Formula, System, Method, Remark, Segregation energy from an interstitial site in bulk Cu (negative if bound) [eV]
N at the Σ13 (320)[001] STGB in fcc Cu, "one solute per 0.69 nm² of GB, occupying the Cu site that is most compressed", r2SCAN, this method missed its lab check, -0.32